Within HSE06, Ga2CuAgO4 (P-6m2) is found to have an energy of formation of -1.4 eV per atom.
PrTh3Al8 (Pmmn) was studied in r2SCAN, where its energy of formation equals -0.5 eV per atom.
La4NiN2 (Cmcm) was studied in r2SCAN, where its energy of formation equals -0.9 eV per atom.
Within r2SCAN, Sn3Zr4GaTe2Se2 (P-42m) is found to have an energy of formation of -0.9 eV per atom.
Within r2SCAN+U, Ni16SnSi7O32 (P-43m) is found to have an energy of formation of -2.0 eV per atom.
Within r2SCAN, FeMo12Si3 (Pmmm) is found to have an energy of formation of -0.2 eV per atom.
Within PBE0, Ni6V2O9 (P-31c) is found to have an energy of formation of -1.8 eV per atom.
TaN (P63/mmc) was studied in r2SCAN, where its energy of formation equals -1.2 eV per atom. Measurements on TaN (hexagonal) find a formation enthalpy of -251 kJ/mol, or -1.3 eV/atom (298 K).
Within PBEsol, KSbS2 (P2/c) is found to have an energy of formation of -0.7 eV per atom.
Be2Si2BAs5 (I-42d) was studied in r2SCAN+rVV10, where its energy of formation equals -0.2 eV per atom.
La2FeGaO6 (P21/c) was studied in HSE06, where its energy of formation equals -2.8 eV per atom.
Mo2BaS3 (P-1) was studied in r2SCAN, where its energy of formation equals -1.2 eV per atom.
Within r2SCAN+U, CrMn2SbO6 (P21) is found to have an energy of formation of -2.0 eV per atom.
Rb3GdSc2O6 (I-42d) was studied in r2SCAN, where its energy of formation equals -2.8 eV per atom.
CdMg2Te3 (P42/mnm) was studied in r2SCAN+rVV10, where its energy of formation equals -0.8 eV per atom.
Within r2SCAN+rVV10, Cs2NaAs (P63/mmc) is found to have an energy of formation of -0.5 eV per atom.
Within r2SCAN, Al8Cu9Rh (P-3m1) is found to have an energy of formation of -0.3 eV per atom.
Within r2SCAN+rVV10, CdBaSiSe4 (Ama2) is found to have an energy of formation of -1.2 eV per atom.
MgBePtO4 (Pnma) was studied in r2SCAN, where its energy of formation equals -2.0 eV per atom.
Within HSEsol, Al4ScN5 (R3m) is found to have an energy of formation of -1.6 eV per atom.
Within r2SCAN+rVV10, ZnTeO4 (I41md) is found to have an energy of formation of -1.3 eV per atom.
Within r2SCAN, BeSiP2 (Cmmm) is found to have an energy of formation of -0.4 eV per atom.
IrSiP (Pmn21) was studied in r2SCAN, where its energy of formation equals -0.6 eV per atom.
Within r2SCAN+rVV10, WHgO4 (Pbcn) is found to have an energy of formation of -1.7 eV per atom. Experimentally, WHgO4 (C2/c) has a formation enthalpy of -937 kJ/mol (298 K).
InZn3LiS5 (P1) was studied in r2SCAN+rVV10, where its energy of formation equals -1.0 eV per atom.
Ba3HfO5 (P4/mmm) was studied in r2SCAN, where its energy of formation equals -3.3 eV per atom.
NbLi2KSi4O12 (C2) was studied in r2SCAN, where its energy of formation equals -2.9 eV per atom.
Within r2SCAN+rVV10, Cs2In2Sb3 (C2/m) is found to have an energy of formation of -0.4 eV per atom.
Within r2SCAN, hexagonal GaErO3 is found to have an energy of formation of -3.0 eV per atom.
Within r2SCAN, Ba3Si4Se (R3c) is found to have an energy of formation of -0.9 eV per atom.
Within r2SCAN, Ti7MoN8 (R-3m) is found to have an energy of formation of -1.7 eV per atom.
Sc4SnSe3 (I4/mmm) was studied in r2SCAN+rVV10, where its energy of formation equals -1.6 eV per atom.